{"compound": "Zr2TiSi3O12", "space_group": "P2", "method": "rigid-ion Morse (force field)", "Hill shear modulus [GPa]": 16.04, "Young's modulus (Voigt–Reuss–Hill average) [GPa]": 42.58, "highest Γ-point phonon frequency of the simulation cell [cm⁻¹]": 1032}
{"compound": "rocksalt BrCs(001) slab", "space_group": "Fm3̄m", "system": "film thickness 3.6 Å", "method": "PBEsol", "surface formation energy [J m⁻²]": 0.10}
{"compound": "GaGeTe", "system": "neutral tellurium vacancy defect (v(Te)) in a sheet, simulation box of 24 atoms", "method": "HSE03", "remark": "doubtful", "VBM depth below vacuum [eV]": 4.90}
{"compound": "ordered AlAs₀.₅Sb₀.₅(112̄0) slab", "space_group": "R3m", "system": "film thickness 8.5 Å", "method": "LAK", "VBM depth below vacuum [eV]": 5.29}
{"compound": "As₂CaCd₂", "space_group": "P3̄m1", "method": "PBE", "remark": "doubtful: it includes the strain energy of another functional's geometry", "E_f [eV per atom]": -0.58}
{"compound": "GePdPtSi", "space_group": "Pmc2₁", "method": "LDA", "E_f [eV per atom]": -0.57}
{"compound": "ordered Si₀.₅Ge₀.₅(100) slab", "space_group": "Pnma", "system": "film thickness: 13.1 Å, termination: H", "method": "HSE06", "electron affinity χ [eV]": 3.52}
{"compound": "ordered AlTe₀.₅Se₀.₅", "system": "substitutional arsenic on the tellurium site (As(Te)) (site 3 of 3) in a sheet, 16.7% As-doped", "method": "HSE03", "electron affinity χ [eV]": 5.04}
{"compound": "ordered Hf₀.₂₅Zr₀.₂₅Ti₀.₅O₂", "space_group": "Pmm2", "system": "neutral interstitial zirconium (Zrᵢ), simulation box of 24 atoms", "method": "r2SCAN", "remark": "doubtful", "total spin magnetic moment of the cell [μ_B]": 0.125, "max. atomic spin moment ms [μ_B]": 0.062}
{"compound": "FeNi", "space_group": "C2", "system": "substitutional cobalt on the iron site (Co(Fe)) (site 2 of 3), 5.56% Co-doped", "method": "PBEsol", "cell parameter a [angstrom]": 4.302, "b [angstrom]": 7.495, "c [angstrom]": 4.294, "doped-site bond distance d_avg, averaged over the 12 nearest neighbours [angstrom]": 2.474, "volume change per atom [%]": -0.025}
{"compound": "C₃HfSi₂(110) slab", "space_group": "Cmc2₁", "system": "film thickness 14.9 Å", "method": "PET-OMat-S+D3(BJ) (machine-learned potential)", "surface formation energy [J m⁻²]": 2.39}
{"compound": "Pd2InSb", "space_group": "Pmn21", "method": "PBE", "remark": "doubtful: it includes the strain energy of another functional's geometry", "E_f [eV per atom]": -0.38}